First-principles data

r²SCAN gives B on Si's site next to Ti on Si's site in β-Si3N4 in P63/m (charge -1, Cs symmetry, local vibrational mode: the 3rd highest of 3, mostly of atoms other than the defect's B, in a phonon gap) (remark: may lie within the host's longitudinal optical band) a fraction of the mode's kinetic energy on a nearby Si atom (smaller contribution of 2 such atoms) of 0.03.